Simulation summary

gaseous Si2H5(NiPr2)⁺, doublet, cation of: (diisopropylamino)disilane / ωB97X-D3(BJ) / minimum Hirshfeld spin population of an individual CH moiety 0.03 / maximum Hirshfeld spin on an individual CH fragment 0.04 / Hirshfeld spin population ρ_spin(N) 0.64 / spin population (Hirshfeld) of the SiH₂ moiety 0.07 / spin population (Hirshfeld) of the SiH₃ moiety 0.06
gaseous C6H5I⁺, doublet, cation of: iodobenzene / ωB97X-D3(BJ) / minimum Hirshfeld spin population of an individual CH moiety 0 / maximum Hirshfeld spin on an individual CH fragment 0.24